First-principles data

compound & space group & system & theory & remark & result \\
\hline
2H-CuInO2 & P63/mmc & - & PBEsol & - & Hill shear modulus 37.01 GPa; E_VRH 101.7 GPa; elastic stiffness constant C11 178.3 GPa; elastic stiffness constant C12 77.58 GPa; elastic stiffness constant C13 109.2 GPa \\
ordered Ga₀.₅Al₀.₅N & P3m1, no. 156 & - & PET-MAD-S 1.6 (machine-learned potential) & - & Hill shear modulus 118.0 GPa; E_VRH 294.5 GPa; elastic stiffness constant C11 368.7 GPa; elastic stiffness constant C12 125.5 GPa; elastic stiffness constant C13 96.01 GPa; elastic stiffness constant C33 381.9 GPa \\
Co₂Mo & P6₃/mmc, no. 194 & - & EAM (force field) & - & Hill shear modulus 59.48 GPa; E_VRH 160.2 GPa; elastic stiffness constant C11 273.3 GPa; elastic stiffness constant C12 133.4 GPa; elastic stiffness constant C13 121.4 GPa; elastic stiffness constant C33 269.7 GPa \\
ordered ZnS₀.₇₅Se₀.₂₅ & P3m1, no. 156 & - & Stillinger-Weber (force field) & - & Hill shear modulus 28.46 GPa; E_VRH 76.71 GPa; elastic stiffness constant C11 120.3 GPa; elastic stiffness constant C12 64.08 GPa; elastic stiffness constant C13 63.23 GPa; elastic stiffness constant C33 133.9 GPa \\
KSb₂ & Fd3̄m, no. 227 & at the lattice parameters of KBi₂ & MACE-MPA-0 (machine-learned potential) & - & Hill shear modulus 6.76 GPa; E_VRH 17.96 GPa; elastic stiffness constant C11 25.96 GPa; elastic stiffness constant C12 13.15 GPa; elastic stiffness constant C44 7.01 GPa; ν (Hill average) 0.328 \\
SnZnO₃ & R32, no. 155 & - & SevenNet-0 (machine-learned potential) & - & Hill shear modulus 40.43 GPa; E_VRH 111.5 GPa; elastic stiffness constant C11 235.0 GPa; elastic stiffness constant C12 144.2 GPa; elastic stiffness constant C13 102.5 GPa; elastic stiffness constant C33 220.1 GPa \\
MnCoP & P6̄2m, no. 189 & - & MACE-MPA-0 (machine-learned potential) & - & Hill shear modulus 99.19 GPa; E_VRH 242.9 GPa; elastic stiffness constant C11 271.0 GPa; elastic stiffness constant C12 60.54 GPa; elastic stiffness constant C13 103.5 GPa; elastic stiffness constant C33 246.3 GPa \\
ordered Ta₀.₅Nb₀.₅P & Cm, no. 8 & - & PBEsol & doubtful & Hill shear modulus 112.9 GPa; E_VRH 287.3 GPa; ν (Hill average) 0.273; polycrystalline longitudinal elastic wave velocity v_l 6.340 km/s; polycrystalline transverse sound velocity 3.543 km/s; θ_D^el 470.9 K \\
ordered Mg₀.₂Zn₀.₈Se & R3m, no. 160 & - & SevenNet-l3i5 (machine-learned potential) & - & Hill shear modulus 18.72 GPa; E_VRH 50.30 GPa; elastic stiffness constant C11 83.37 GPa; elastic stiffness constant C12 40.12 GPa; elastic stiffness constant C13 35.12 GPa; elastic stiffness constant C33 94.68 GPa \\
Al₃P₂As & Imm2, no. 44 & - & GFN1-xTB (tight binding) & - & Hill shear modulus 35.40 GPa; E_VRH 90.78 GPa; ν (Hill average) 0.282; empirical-model Hv 5.346 GPa; polycrystalline longitudinal elastic wave velocity v_l 6.439 km/s; polycrystalline transverse sound velocity 3.547 km/s \\
AlCuCoTi & P4mm, no. 99 & - & PET-OMat-S (machine-learned potential) & - & Hill shear modulus 57.90 GPa; E_VRH 152.3 GPa; elastic stiffness constant C11 181.0 GPa; elastic stiffness constant C12 103.7 GPa; elastic stiffness constant C13 120.6 GPa; elastic stiffness constant C33 185.3 GPa \\
VHfCN & P3m1, no. 156 & - & SevenNet-l3i5 (machine-learned potential) & - & Hill shear modulus 115.8 GPa; E_VRH 306.7 GPa; elastic stiffness constant C11 443.0 GPa; elastic stiffness constant C12 214.5 GPa; elastic stiffness constant C13 194.8 GPa; elastic stiffness constant C33 527.8 GPa \\